Computed values

Crystal, Case, Method, Remark, log10(k_des/s⁻¹) at 200 °C, log10(k_des/s⁻¹) at 300 °C, log10(k_des/s⁻¹) at 400 °C
CH₃C(CH₂)CH₃ on the Al/Ru-terminated (110) surface of RuAl, -, detailed balance with unit sticking on rev-vdW-DF2, this method missed its lab check on binding energies, 4.2, 6.5, 8.1
CH₃I on aluminum-terminated D0₂₃-structured ZrAl₃(110), -, detailed balance with unit sticking on optB88-vdW//rev-vdW-DF2, the same calculation in rev-vdW-DF2 missed its lab check on binding energies, 9.7, 10.5, 11.0
SiF₃CH₃ on the (111) surface of platinum, -, detailed balance with unit sticking on rev-vdW-DF2, this method missed its lab check on binding energies, 12.7, 13.1, 13.3
Al(CH₃CH(CH₂)CH₃)2Cp adsorbed on Al-terminated NiAl(100), -, detailed balance with unit sticking on rev-vdW-DF2, "this method missed its lab check on binding energies; a bond is so stretched that an adsorbate may be little more than its pieces; an adsorbate's ring lies on the surface, and has nearly left its metal", -11.4, -5.8, -1.9
Al(hfac)I2 adsorbed on Al/Cu-terminated η2-CuAl(001) (axes b < c < a), hfac: hexafluoroacetylacetonate, detailed balance with unit sticking on optB88-vdW//rev-vdW-DF2, the same calculation in rev-vdW-DF2 missed its lab check on binding energies, -14.8, -8.9, -4.7
AlCl₃ on Al/Cu-terminated θ-CuAl₂(101), -, detailed balance with unit sticking on rev-vdW-DF2, this method missed its lab check on binding energies, 0.1, 2.8, 4.7
HCOOH adsorbed on Ir(100), -, detailed balance with unit sticking on rev-vdW-DF2, this method missed its lab check on binding energies, 7.8, 9.3, 10.3
H₂O on the (100) surface of rhodium, -, detailed balance with unit sticking on optB88-vdW//rev-vdW-DF2, the same calculation in rev-vdW-DF2 missed its lab check on binding energies, 9.6, 10.4, 10.9
adsorbed SiHI₃ on the silicon-terminated (210) surface of HfSi (indexed with b < c < a), -, detailed balance with unit sticking on RPBE//rev-vdW-DF2, "the same calculation in rev-vdW-DF2 missed its lab check on binding energies; an adsorbate has partly split; some starts fell apart, so it may be short-lived", 7.6, 9.2, 10.3
CH₂CHCCH/Ni₂Al₃(101̄1) (Al-terminated), -, detailed balance with unit sticking on RPBE//rev-vdW-DF2, the same calculation in rev-vdW-DF2 missed its lab check on binding energies, -8.8, -3.9, -0.5
SiF₃N(CH₃)₂/Mo₅Si₃(110) (Si-terminated), -, detailed balance with unit sticking on optB88-vdW//rev-vdW-DF2, the same calculation in rev-vdW-DF2 missed its lab check on binding energies, 10.8, 11.7, 12.3
adsorbed HI on the Mo–Si-terminated t-MoSi₂(110) surface (t = tetragonal), -, detailed balance with unit sticking on r2SCAN+rVV10//rev-vdW-DF2, the same calculation in rev-vdW-DF2 missed its lab check on binding energies, 6.5, 7.9, 8.9